Crystal, Space group, Case, Functional, Result
AuMnS2, R-3m, -, PBEsol+DMFT, highest long-lived on-site d-electron moment in the paramagnetic (PM) phase 2.019 Bohr magnetons; largest instantaneous d-shell magnetic moment 2.483 Bohr magnetons
LaHfPd2, "P4/mmm, no. 123", -, PBEsol+DMFT, highest long-lived on-site d-electron moment in the paramagnetic (PM) phase 0.026 Bohr magnetons; largest instantaneous d-shell magnetic moment 0.794 Bohr magnetons; mass enhancement factor 1.006
TiAg2, "P6/mmm, no. 191", -, PBEsol+DMFT, highest long-lived on-site d-electron moment in the paramagnetic (PM) phase 0.352 Bohr magnetons; largest instantaneous d-shell magnetic moment 1.731 Bohr magnetons; mass enhancement factor 1.295
Co2AlGe, P4/mmm, on the lattice of Co2AlSi, PBEsol+DMFT, highest long-lived on-site d-electron moment in the paramagnetic (PM) phase 0.289 Bohr magnetons; largest instantaneous d-shell magnetic moment 1.317 Bohr magnetons; mass enhancement factor 1.560
V3S2, I4/mmm, -, PBEsol+DMFT, highest long-lived on-site d-electron moment in the paramagnetic (PM) phase 0.207 Bohr magnetons; largest instantaneous d-shell magnetic moment 1.847 Bohr magnetons; mass enhancement factor 1.267
LiTaRuPb, F-43m, -, PBEsol+DMFT, highest long-lived on-site d-electron moment in the paramagnetic (PM) phase 0.050 Bohr magnetons; largest instantaneous d-shell magnetic moment 1.468 Bohr magnetons
Rh4Cu, "I4/m, no. 87", -, PBEsol+DMFT, highest long-lived on-site d-electron moment in the paramagnetic (PM) phase 0.129 Bohr magnetons; largest instantaneous d-shell magnetic moment 1.299 Bohr magnetons; mass enhancement factor 1.214
IrRu, "C2/m, no. 12", -, PBEsol+DMFT, highest long-lived on-site d-electron moment in the paramagnetic (PM) phase 0.111 Bohr magnetons; largest instantaneous d-shell magnetic moment 1.579 Bohr magnetons; mass enhancement factor 1.107
SrNi2As2, "I4/mmm, no. 139", ε_biax = -1.5% in the (100) plane, PBEsol+DMFT, highest long-lived on-site d-electron moment in the paramagnetic (PM) phase 0.053 Bohr magnetons; largest instantaneous d-shell magnetic moment 0.961 Bohr magnetons; mass enhancement factor 1.260
TaTiSi4, "C2/m, no. 12", -, PBEsol+DMFT, highest long-lived on-site d-electron moment in the paramagnetic (PM) phase 0.107 Bohr magnetons; largest instantaneous d-shell magnetic moment 1.637 Bohr magnetons; mass enhancement factor 1.063
AlB2-type VB2, "P6/mmm, no. 191", applied [0001]–[1-100] shear of +4.5%, PBEsol+DMFT, highest long-lived on-site d-electron moment in the paramagnetic (PM) phase 0.138 Bohr magnetons; largest instantaneous d-shell magnetic moment 1.762 Bohr magnetons; mass enhancement factor 1.188
InSnCrF6, "P3, no. 143", -, PBEsol+DMFT, highest long-lived on-site d-electron moment in the paramagnetic (PM) phase 2.956 Bohr magnetons; largest instantaneous d-shell magnetic moment 3.038 Bohr magnetons